Formula & Space group & System & Functional & Mean nearest-neighbour distance [Å] & Slab thickness between the outermost nuclei [Å] & Shortest nearest-neighbor distance [Å] \\
\hline
(100) tetragonal HfNi₂Si₂ surface & #139 & 5.6 Å film & GGA-PBEsol & 2.326 & 4.160 & 2.180 \\